ZrNiIr intermetallic [P6₃/mmc, no. 194] by r2SCAN → D(EF) 0.53 per eV per atom
TlCrGeCl₆ [P312, no. 149] by r2SCAN+U+rVV10 → formation energy per atom -1.14 eV per atom